Crystal, System, Theory, Remark, log10 of the Ru(0001)/TiO2 uptake rate ratio at 250 °C, log10 of the Ru(0001)/TiO2 uptake rate ratio at 350 °C
Ru(0001) (clean) vs. a-TiO2 (4.1 OH nm⁻²), "initial uptake of bis(ethylcyclopentadienyl)ruthenium with no inhibitor, partial pressure of the precursor: 10 Pa", transition-state theory on optB88-vdW//r²SCAN+rVV10 (no better than guessing on published processes), "r2SCAN+rVV10 missed its lab check on sticking probabilities; first steps on ideal surfaces, not a film's selectivity; one patch of a glass that a learned potential made; this approach missed its lab check on selectivity; uptake on Ru(0001) may be too high", 9.4, 8.0